First-principles data

The reaction O-Fe(C5H5)* + H2O + H2O → O-Fe(OH)* + CpH + H2O (co-reactant's ligand exchange; following O-H* + FeCp2 → O-Fe(C5H5)* + CpH; the grafted Fe is bonded to one O and one OH of the surface) on α-cristobalite SiO2(101) with 4.9 single silanols per nm² (1.63 nm² cell) was studied in ωB97M-V//r²SCAN+rVV10 (remark: not checked against measurements), where its coadsorption energy Eco-ads of both molecules before they react, negative if bound equals -1.51 eV, its energy of the separated products relative to the separated reactants equals 0.18 eV, its ΔE_rxn from the separated reactants to the adsorbed products, prior to desorption equals -1.23 eV and its overall ΔE for desorbing the two volatile by-products equals 1.41 eV.